Calculated properties

monoclinic Ac₃Si₂S₈I [C2/c], v(I) center, at the chemical potential limit most favorable to the defect by r2SCAN+rVV10 with HSE06 band edges -> ΔHf (EF = E_VBM + Eg/2) 0.63 eV
baghdadite (Ca₃ZrSi₂O₉), Nb(Zr) center by DFT-HSE06 -> (1+/0) defect level above the top of the valence band 3.79 eV, (1+/0) defect level below the bottom of the conduction band 2.55 eV, (0/1-) defect level above the top of the valence band 5.13 eV, (0/1-) defect level below the bottom of the conduction band 1.21 eV, (1-/2-) defect level above the top of the valence band 6.18 eV, (1-/2-) defect level below the bottom of the conduction band 0.15 eV
orthorhombic SrCu₂O₃ [Cmmm] by DFT-r2SCAN -> total magnetic moment per atom 0.00 μB per atom
cubic Bi₁₂GeO₂₀ [I23], Pb(Bi) center by r2SCAN with HSE06 band edges (remark: further charges may be stable) -> (1+/1-) defect level above the top of the valence band 0.98 eV, (1+/1-) defect level below the bottom of the conduction band 2.65 eV
defect chalcopyrite zinc gallium selenide, Se(Zn) center by r2SCAN with HSE06 band edges -> (2+/1+) defect level above the top of the valence band 0.18 eV, (2+/1+) defect level below the bottom of the conduction band 2.34 eV, (1+/0) defect level above the top of the valence band 0.67 eV, (1+/0) defect level below the bottom of the conduction band 1.85 eV, (0/1-) defect level above the top of the valence band 1.80 eV, (0/1-) defect level below the bottom of the conduction band 0.71 eV
γ-pentaniobium trisilicide, (101̄1) face, terminated by half a plane of Nb over Si by DFT-r2SCAN -> Nb surface-atom displacement along the outward normal, referenced to the slab center -0.77 Å
tetragonal YCu₂O₄ [I4₁/a], neutral v(O) center, O-rich chemical potentials by DFT-r2SCAN -> energy of formation 2.57 eV
monoclinic cadmium tetraphosphide [P2₁/c], v(P) center, 4e site at (0.4, 0.6, 0.1), most favorable growth conditions for the defect by r2SCAN with HSE06 band edges (remark: further charges may be stable) -> ΔHf (EF = E_VBM + Eg/2) 0.96 eV
zircon (ZrSiO₄), (Al(Si) + N(O)) complex by DFT-r2SCAN (remark: the host may rearrange around N_O(+4)) -> binding energy Eb ((Al(Si)-N(O))[3+] formed from Al(Si)[1-] + N(O)[4+], energy cost of separating the pair) 3.97 eV
tetragonal RbK₂PdF₅ [P4/mbm], (110) face, terminated by half a plane of Rb₂F₂ over K by DFT-r2SCAN -> position of filled surface states above the valence band edge 0.27 eV, bulk CBM minus lowest unoccupied surface-state energy 0.12 eV, azimuthally averaged tensile surface stress 0.2 N/m
4H-silicon carbide [P6₃mc], (B(Si) + Be(Si)) complex by DFT-HSE06 -> binding energy Eb ((B(Si)-Be(Si))[0] formed from B(Si)[0] + Be(Si)[0], energy cost of separating the pair) 0.67 eV, binding energy Eb ((B(Si)-Be(Si))[1-] formed from B(Si)[1-] + Be(Si)[0], energy cost of separating the pair) 0.75 eV, binding energy Eb ((B(Si)-Be(Si))[2-] formed from B(Si)[1-] + Be(Si)[1-], energy cost of separating the pair) -0.11 eV, binding energy Eb ((B(Si)-Be(Si))[3-] formed from B(Si)[1-] + Be(Si)[2-], energy cost of separating the pair) -1.00 eV
monoclinic C₅H₉Cl₅MoNO₂ [P2₁], (100) face, terminated by H over H, half a plane of H, 2 C, half a plane of H, OH and Cl by r2SCAN+rVV10 -> H surface-atom displacement along the outward normal, referenced to the slab center -0.14 Å